Calculated properties

| Crystal | Symmetry | Case | Method | Ionization potential [eV] | experiment |
|---|---|---|---|---|---|
| La2GeTe4 | C2/m | (100) surface plane | r²SCAN+rVV10 | 5.44 | - |
| B1 aluminum nitride | - | (100) surface plane | DFT-r2SCAN | 4.86 | AlN (P63mc): ionisation energy 9.5 eV (air-exposed epitaxial film, unchanged after sputter and anneal, synchrotron ARUPS) |
| Sb2Te2S | Pnma | (100) surface plane | r²SCAN+rVV10 | 4.82 | - |
| Cr2Ta2O11 | R-3m | (0001) surface plane, nonmagnetic calculation | DFT-r2SCAN | 8.72 | - |
| CaYO(BO3) | Pnma | (210) surface plane | DFT-r2SCAN | 5.68 | - |
| Y3MoO6 | R-3 | (21-34) surface plane | r²SCAN+U | 3.24 | - |
| Rb2SnAs2 | Ibam | (010) surface plane | r²SCAN+rVV10 | 2.93 | - |
| Ba3TiO5 | I4/mcm | (101) surface plane | DFT-r2SCAN | 4.32 | - |
| indium tungstate (In2W3O12) | Pbcn | (100) surface plane | DFT-r2SCAN | 8.26 | - |
| Ba4P2O | Cmce | (010) surface plane | r²SCAN+rVV10 | 2.84 | - |
| olivine magnesium orthogermanate | - | (100) surface plane | r²SCAN+rVV10 | 5.93 | - |
| mullite-type Bi2Ga2Al2O9 | - | (010) surface plane | DFT-r2SCAN | 5.80 | - |